DyH3 (P63/mmc): calculated and measured properties

Lattice constant a. Calculations give 3.614 Å with PBEsol. Experiment gives 3.671 Å (hexagonal, 298 K).

Lattice constant c. Calculations give 6.482 Å with PBEsol. Experiment gives 6.615 Å (hexagonal, 298 K).